First-principles data

formula & method & O adatom coverage [ML] \\
\hline
O adsorbed on monolayer Ru on Pt(111) after exposure to 3 L of O₂ at 350 K & kinetic Monte Carlo on the mean of r²SCAN and BEEF-vdW & 0.29 \\
oxygen adsorbed on +2%-strained Ru(0001) after dosing 30 L O₂ at 200 K & kinetic Monte Carlo on r²SCAN (VASP) & 0.59 \\